Calculated properties

[DD-PBE0 on HSE06 geometries] 4H-SiC (space group P6₃mc), Ti_Si-V_Si pair, 4H polytype, charge -2, spin 1, on the hexagonal site of Si and the quasi-cubic site of Si, about Cs symmetry, nucleus: C with 3 Si at 1.83 Å, with the most spin, mean of 2 alike: isotropic ¹³C hyperfine coupling a = 57.6 MHz, axial ¹³C hyperfine coupling b (A∥ = a + 2b) = 22.9 MHz, net spin on the atom (in its Voronoi cell) = 0.521 electrons
[DD-r²SCAN] beta-Ga2O3 (space group C2/m), vacancy of Ga, on the Ga site with 4 O neighbours at a mean 1.84 Å, net spin 1 μB at charge 0 and 2 μB at charge -1, in a metastable form at charge 0 (remark: one charge is never the lowest (negative U); may be a broken-symmetry spin state; the host also self-traps holes; from an extrapolated curve; such barriers missed their lab check, and real ones can be far lower): classical capture barrier from the configuration-coordinate curves (hole capture at charge -1) = 0.14 eV
[rev-vdW-DF2] C₂H₅_ads on rhodium (111): shortest bond from adsorbate C to surface Rh = 2.10 Å, longest C-H bond length within the adsorbate = 1.11 Å, C-C bond length within the adsorbate = 1.51 Å
[r²SCAN+rVV10] H-free a-SiO_xC_y with 9 at.% C (cell composition Si₄₂C₁₀O₆₄), one HF molecule, bottleneck of one cell, ring = 9 Si + 9 O, d(bottleneck center–nearest atom) = 2.42 Å in the unperturbed host, guest–host d_min = 1.57 Å for H···O (remark: the glass is a bond-switching model; for the intact gas, which may also react with the glass): length of the hop over the barrier = 3.5 Å, largest net move of an atom of the glass in the hop over the barrier = 0.1 Å, barrier of that single hop from its shallower side (at coarser settings) = 0.15 eV, barrier of that single hop from its deeper side (at coarser settings) = 0.23 eV
[optB88-vdW//rev-vdW-DF2] WI₃_ads on tungsten (110) (remark: the same calculation in rev-vdW-DF2 missed its lab check on binding energies; a bond is so stretched that an adsorbate may be little more than its pieces; some starts fell apart, so it may be short-lived): harmonic free energy of adsorption at 10 Pa (200 °C) = -5.69 eV, harmonic free energy of adsorption at 10 Pa (300 °C) = -5.39 eV, harmonic free energy of adsorption at 10 Pa (400 °C) = -5.10 eV
[GGA-PBEsol] Ga-doped wurtzite Al₀.₆₇Sc₀.₃₃N with Ga on 8.33% of cation sites, (0001) thin film, in-plane biaxial strain +2%, one Al₂₈Sc₁₆Ga₄N₄₈ quasirandom supercell, homogeneous ferroelectric switching along the path through the planar h-BN-like configuration (remark: the same calculation in r2SCAN+rVV10 missed its lab check; real films switch at far lower fields): intrinsic coercive field from the path's steepest slope (forward) = 11.6 MV/cm, intrinsic coercive field from the path's steepest slope (backward) = 11.6 MV/cm
[PW6B95-D3(BJ)//ωB97X-D3(BJ)] the reactant complex of the gas-phase ligand exchange Ga(C2H5)3 + AlCl3 → Ga(C2H5)2Cl + Al(C2H5)Cl2, singlet (remark: not checked against measurements): enthalpy at 298 K relative to the separated reactants = -46.2 kJ/mol
[rev-vdW-DF2] sublimation Ga2(C7H17N2)2Cl2H2(s) → Ga2(C7H17N2)2Cl2H2(g) (C7H17N2 has SMILES CN(C)CC(C)(C)C[NH-]), molecular solid crystallizing in P21/c, primitive cell containing 2 formula units (remark: this method missed its lab check on differences between like compounds; this functional's sublimation energies depend on the pseudopotentials): static sublimation energy (no vibrations) = 153.0 kJ/mol, sublimation enthalpy at 298 K (estimated as the static energy minus 2RT) = 148.1 kJ/mol, energy to separate the crystal into unrelaxed molecules = 156.7 kJ/mol, energy change of a free molecule on relaxing from its shape in the crystal = -3.7 kJ/mol
[HSE06 hybrid DFT] InGaZnO4 (space group P2/m), Sn on In's site next to Zn on Ga's site, Ga and Zn ordered in rows, charge +1, spin 1/2, on the In site with 6 O at a mean 2.19 Å, about Cs symmetry, nucleus: Zn with 4 O at 1.97 Å, part of the defect, 2.52 Å from the atom with the most spin: quadrupole coupling eQVzz/h of ⁶⁷Zn = 7.90 MHz, field-gradient asymmetry η = 0.83, net spin on the atom (in its Voronoi cell) = 0.007 electrons, net s spin on the atom (in its PAW sphere) = -0.005 electrons, net p spin on the atom (in its PAW sphere) = -0.006 electrons, net d spin on the atom (in its PAW sphere) = 0.018 electrons
[r2SCAN meta-GGA] Al-doped Si (Fd-3m, 9.2×10²⁰ cm⁻³, 1.85 at.% substitutional Al), periodic dopants in charge state q = 0, undoped lattice parameters from r2SCAN, w/o SOC (remark: the same calculation in HSE06 missed its lab check): theoretical change in the band gap (undoped host with as many holes in jellium) = 0.019 eV, optical effective mass (undoped host with as many holes in jellium) = 0.373 m_e, unscreened plasma energy (undoped host with as many holes in jellium) = 1.84 eV
[transition-state theory on HSE06-D3(BJ)//r²SCAN+rVV10 with a ωB97M-V cluster correction] otherwise H-covered Si(001)-2×1, reaction H2S(g) → SH* + H* (dissociative adsorption) at the two atoms of one dimer (bare Si and bare Si), 2.36 nm² cell (remark: r2SCAN+rVV10 missed its lab check on barriers): log10 of the rate of crossing the barrier in s⁻¹ (from the gas at 1 Torr, per free site, 800 °C) = 4.6, log10 of the rate of crossing the barrier in s⁻¹ (from the gas at 1 Torr, per free site, 1000 °C) = 4.3, log10 of the rate constant of crossing the barrier in s⁻¹ (from the adsorbed state, 400 °C) = 10.7, log10 of the rate constant of crossing the barrier in s⁻¹ (from the adsorbed state, 600 °C) = 11.0, log10 of the rate constant of crossing the barrier in s⁻¹ (from the adsorbed state, 800 °C) = 11.1, log10 of the rate constant of crossing the barrier in s⁻¹ (from the adsorbed state, 1000 °C) = 11.2
[HSE06-D3(BJ) on r²SCAN+rVV10 geometries] an antiparallel bilayer of SnSe2 in AbC AcB stacking, at -2% biaxial strain, sites lettered from the bottom, anions in capitals (remark: not checked against measurements): electrostatic potential step (vacuum above minus below) = 9.1 mV